DFT results

When Na7Al(CO3)2(HCO3)2F4 (P-1) is calculated with DFT-r2SCAN, the ε_∞ is 2.16, the ionic part of the relative permittivity is 3.17, the optical refractive index is 1.47, the birefringence magnitude is 0.142, the reflectance R (hν < E_g) is 0.036 and the electronic polarizability α_e is 21.5 Å³ per formula unit. In experiments on Na7Al(CO3)2(HCO3)2F4 (P-1), the refractive index is 1.479 (barentsite, at 589 nm, middle principal value). When ZrMo2O8 (P-31c) is calculated with DFT-HSE06, the ε_∞ is 3.68, the optical refractive index is 1.92, the birefringence magnitude is 0.117, the reflectance R (hν < E_g) is 0.099 and the electronic polarizability α_e is 19.0 Å³ per formula unit. We ran DFT-HSE06 on Na3NpO4 (Fmmm) and found that its ε_∞ is 3.28, its optical refractive index is 1.81, its birefringence magnitude is 0.116, its reflectance R (hν < E_g) is 0.083 and its electronic polarizability α_e is 10.9 Å³ per formula unit. When IrAsTe (P2_13) is calculated with DFT-r2SCAN, the ε_∞ is 17.1, the ionic part of the relative permittivity is 4.58, the optical refractive index is 4.13, the birefringence magnitude is 0.000, the reflectance R (hν < E_g) is 0.372 and the electronic polarizability α_e is 12.0 Å³ per formula unit.